Computed values

[mBEEF] monoclinic Ti6VRh5 [C2/m], Au_Rh center (next to 4 Rh, 8 Ti and 2 V), 1 out of 15 (remark: doubtful: it includes the strain energy of another functional's geometry): energy of substitution = 1.3 eV
[DFT-LDA] cubic PoSe3 [Im-3m], Ag_Po center, 1 out of 16 (remark: doubtful: the cell isn't fully relaxed): energy of substitution = -0.7 eV
[r²SCAN+D3(BJ)] InGaP2 [R-3m], Cd substituting for In, 1 in 8: energy of substitution = 0.6 eV
[DFT (PBEsol)] orthorhombic TaRuB [Pmma], Hf_Ta center (11-fold site), 1 out of 12: energy of substitution = -0.7 eV
[DFT (PBEsol)] β-yttrium disilicate, Sc_Y center, 1 out of 6: energy of substitution = 0.4 eV
[PET-OMat-S (machine-learned potential)] hexagonal Ta4SnC2As [P-6m2], W_Ta center (site 1 of 2), 1 out of 16: energy of substitution = 1.4 eV
[PET-OMat-S (machine-learned potential)] chalcopyrite CdSiAs2 [I-42d], Au substituting for Cd, 1 in 10: energy of substitution = 0.5 eV
[DFT (PBEsol)] hexagonal InGaO3 [P63/mmc], Rh substituting for In, 1 in 6: energy of substitution = 2.2 eV
[MS-B86bl] monoclinic Rb2ThPbS4 [P2/m], Sn_Pb center, 1 out of 4 (remark: doubtful: it includes the strain energy of another functional's geometry): energy of substitution = 0.4 eV
[PET-MAD-S 1.6 (machine-learned potential)] orthorhombic Sr4Mg3 [Cmmm], Cu_Mg center, 1 out of 12: energy of substitution = 1.0 eV
[AM05] trigonal ZrTa2SiC4 [P3m1], Y_Zr center, 1 out of 4 (remark: doubtful: it includes the strain energy of another functional's geometry): energy of substitution = 0.7 eV
[r2SCAN meta-GGA] trigonal Ba3SrTa2O9 [P-3m1], Ni_Ta center, 1 out of 4: energy of substitution = 10.3 eV
[HSE06 hybrid DFT] triclinic Hf3Ta4C7 [P-1], Zr_Hf center (site 2 of 2), 1 out of 6 (remark: doubtful: it includes the strain energy of another functional's geometry): energy of substitution = 0.1 eV
[DFT (PBEsol)] stannite Cu2ZnSiTe4 [I-42m], Rh substituting for Cu, 1 in 10 (remark: doubtful): energy of substitution = 1.0 eV
[r²SCAN+SOC] tetragonal SnGe9 [I-4m2], Al_Sn center, 1 out of 5 (remark: doubtful: it includes the strain energy of another functional's geometry): energy of substitution = -0.1 eV
[HSE06 hybrid DFT] Ta3Nb5P8 [P1], Si substituting for P (site 1 of 5), 1 in 16 (remark: doubtful: it includes the strain energy of another functional's geometry): energy of substitution = 1.8 eV
[r²SCAN+D4] stibnite antimony trisulfide [Pnma], As_S center (3-fold site), 1 out of 24 (remark: doubtful: it includes the strain energy of another functional's geometry): energy of substitution = 1.8 eV
[DFT (PBEsol)] orthorhombic Ba3Cu2Fe2O5Se2 [Fmmm], Mg_Cu center, 1 out of 4 (remark: not the ground state; doubtful: it relaxed to a cell whose proportions differ from the given one's by over 8%): energy of substitution = -1.4 eV
[DFT (PBEsol)] trigonal Ba2Mg6Ge3 [P31m], Sn_Ge center, 1 out of 9: energy of substitution = 0.0 eV
[HSE06 hybrid DFT] Au7Cu2 [P-62m], Li substituting for Au (12-fold site), 1 in 21: energy of substitution = -1.2 eV
[PET-OMAD-S (machine-learned potential)] Sn4Ge3Si3 [Cm], Pb substituting for Ge (site 1 of 3), 1 in 9: energy of substitution = 0.4 eV
[PET-OMat-S (machine-learned potential)] monoclinic ZrSe3 (zirconium triselenide) [P21/m], Si_Se center (site 2 of 3), 1 out of 24 (remark: doubtful: it includes the strain energy of another functional's geometry): energy of substitution = 1.7 eV
[PBEsol+D3(BJ)] monoclinic InGa7N8 [Pm], O_N center (site 7 of 8), 1 out of 16 (remark: doubtful: it includes the strain energy of another functional's geometry): energy of substitution = -0.5 eV
[r2SCAN meta-GGA] tetragonal Pd6NiCu [P4/mmm], Al_Ni center, 1 out of 4: energy of substitution = -2.6 eV